Q: What does r2SCAN give for trigonal Sn$_3$SeTe$_2$ (P$\bar{3}$m1, no. 164) (P3m1 order with 17% unlike pairs)?
A: The E$_{rel}$ (reference: P$\bar{3}$m1 ordering, 33% unlike pairs) is 0.559 meV/atom.

Task: estimate the HSE06 result for monoclinic ordered In$_{0.5}$Al$_{0.5}$As$_{0.5}$Sb$_{0.5}$ (P2$_1$/m, no. 11).
Answer: heat of formation -0.1 eV/atom